DFT results

| formula | case | functional | remark | Voronoi volume of the N solute [Å^3] |
|---|---|---|---|---|
| interstitial N at the coincidence interface of tetragonal MoSi2(110) with β-Si3N4(0001) | minimum-energy site, areal solute density 1/0.53 nm⁻², commensurate 3:1 surface cells, θ = 29.9°, ε(Si3N4) = 3.1%, 2.8% | r2SCAN meta-GGA | an idealized interface, with no sites tried inside the Si3N4 | 9.8 |